First-principles data

When SrTi2Pt2 (space group I4/mmm, no. 139) is calculated with r2SCAN meta-GGA, the reflectance at 450 nm is 42 %, the reflectance at 550 nm is 46 %, the reflectance at 633 nm is 50 % and the reflectance at 650 nm is 49 %.

We ran r2SCAN meta-GGA on Sr2MgIn7 (space group P-4m2, no. 115) and found that its closest In–In contact distance is 2.79 Å, its closest Mg–In contact distance is 2.93 Å and its closest Sr–In contact distance is 3.65 Å.

When tetragonal Pr2MoO6 (space group I41/acd, no. 142) is calculated with r2SCAN meta-GGA, the shear modulus G is 50.4 GPa, the tensile modulus is 131 GPa, the Poisson's ratio (μ) is 0.30, the ρ is 5.97 g/cm^3, the bulk modulus is 109 GPa and the universal anisotropy is 0.10.

We ran r2SCAN meta-GGA on MnFe (space group Imma, no. 74) and found that its absorption cross section per unit volume of a small sphere in water from 400 to 700 nm is 14 μm²/μm³ and its absorption cross section per unit volume of a small sphere in water from 700 to 1350 nm is 3.9 μm²/μm³.